Computed values

Within optB86b-vdW, Mg2 Mo1 O8 Sc2 W1 in C2/m, no. 12 (under uniaxial strain of +1.5% in the [010] direction) (remark: not the ground state) is found to have a net spin moment of 0.00 μB/atom. Within SevenNet-l3i5+D3(BJ) (machine-learned potential), BaTiF6 in Cmme (on the lattice of BaZrF6) is found to have a wavenumber of the lowest-lying optical phonon at the Brillouin zone centre (negative if imaginary) of -193.8 cm^-1. Within PET-MAD-S 1.6 (machine-learned potential), Au1 Ba2 Cu2 in R-3m, no. 166 is found to have a wavenumber of the lowest-lying optical phonon at the Brillouin zone centre (negative if imaginary) of 33.31 cm^-1. RbLiBr2 in Immm (at 4.5 GPa) was studied in DD-RSH-CAM, where its theoretical band gap equals 7.37 eV. Within mBEEF, Ge1 Mo1 Si1 in C2/c, no. 15 (same cell size and shape as TiGeSi) is found to have a DOS near EF (about ±0.2 eV) of 0.158 states/eV per atom. Al1 Pt3 in Pm-3m, no. 221 (-2.25% strain along [111], no Poisson relaxation) was studied in MEAM (force field), where its wavenumber of the lowest-lying optical phonon at the Brillouin zone centre (negative if imaginary) equals 134.3 cm^-1. Within r2SCAN+SOC, Pb7 Se6 Te1 in R3m, no. 160 (remark: doubtful: it includes the strain energy of another functional's geometry) is found to have an enthalpy of formation of -0.39 eV per atom. Hf2SnSiO8 in Cmm2 was studied in MACE-MPA-0 (machine-learned potential), where its average volume per atom equals 11.4 Å³ per atom. Within LAK, Sn1 V1 in I4/mmm, no. 139 is found to have a theoretical band gap of 0.00 eV. C1 Ge1 Ta1 Zr1 in P-6m2, no. 187 was studied in TM, where its DOS near EF (about ±0.2 eV) equals 0.525 states/eV per atom. Within PBEsol, Ba3 In1 O1 in Pm-3m, no. 221 is found to have a DOS near EF (about ±0.2 eV) of 0.947 states/eV per atom, a Hill shear modulus of 18.54 GPa, a Young's modulus (Voigt–Reuss–Hill average) of 47.60 GPa, a c11 of 58.10 GPa, a c12 of 25.98 GPa and a c44 of 20.41 GPa. Within PBEsol, C3 Ti5 V1 in P31m, no. 157 is found to have an enthalpy of formation of -0.63 eV per atom.